Computed values

Formula; Space group; Method; Result
NaPb2PuBr8; P-1; r2SCAN+rVV10; "ΔE_hull 46 meV/atom; atomisation energy per atom 3.34 eV per atom; crystallographic density Dx 5.30 g/cm3; formation energy per atom including spin-orbit coupling -1.369 eV per atom"
Co3O2F4; P-1; r2SCAN+U; DOS at the Fermi level 0.045 per eV per atom
RbPbIBr2; P4/mbm; r2SCAN+rVV10; "effective mass of electrons in the (001) plane 1.4 mₑ; electron effective mass along c 0.076 mₑ"
PdCu2; C2/m; r2SCAN meta-GGA; "real part of the relative permittivity at 633 nm -10; Im(ε) at 633 nm 17"